First-principles data

orthorhombic Br1 Cl2 Ti1 [Amm2] by r2SCAN+U+rVV10 → mean Bader charge (Ti) 1.85 e, mean Bader charge (Br) -0.57 e, mean Bader charge (Cl) -0.64 e
orthorhombic Br5 Ca2 Cs1 [Immm] by r2SCAN+rVV10 → energy of formation -2.25 eV/atom
Ac2CoMnO6 [Fm-3m] by r2SCAN+U → Curie temperature 352 K, mean field temperature 527 K, Curie Weiss temperature 527 K, magnon bandwidth 206 meV, spin wave stiffness 170 meV Å², exchange stiffness 3.3 pJ/m
monoclinic C8H13I2NO [P21] by r2SCAN+rVV10 → electrons per atom (filled shells, N 2p) 3.6, band centre from the valence band top (filled shells, N 2p) -7.41 eV, electrons per atom (filled shells, I 5p) 5.3, band centre from the valence band top (filled shells, I 5p) -0.78 eV
LaSe2F [Cm] by r²SCAN → distance to the next valence band 0.62 eV
trigonal Bi2 La3 Se1 [P-3m1] by r2SCAN+rVV10 → absorption of a small sphere in water (400 to 700 nm) 11 μm²/μm³, absorption of a small sphere in water (700 to 1350 nm) 5.7 μm²/μm³
Sc8C4O [R-3m] by r²SCAN → mean interband ε2 from 800 to 2500 nm 14
hexagonal Bi1 N3 Y4 [P63/mmc] by r²SCAN → unscreened plasma energy of free electrons 4.34 eV, least unscreened plasma energy over polarisations 2.05 eV, lowest plasmon 12.93 eV, plasmonic quality −ε1/ε2 at 633 nm 0.86, sunlight absorbed by an opaque piece 47 %, daylight through a 10 nm film 70 %